First-principles data

At the SCAN level, antifluorite magnesium germanide shows an E_f of -0.30 eV per atom. Experimentally, it has a formation enthalpy of -115 kJ/mol. At the rev-vdW-DF2 level, trigonal Zr3S3SeTe2 (space group P31m, No. 157) shows an E_f of -1.43 eV per atom. According to TM, trigonal Y2Pt3RhAl2 (space group P3m1, No. 156) (remark: doubtful: it includes the strain energy of another functional's geometry) has an E_f of -1.00 eV per atom. According to MACE-MPA-0 (machine-learned potential), rhombohedral Mg2Zn2SSe3 (space group R3m, No. 160) has an E_f of -0.99 eV per atom.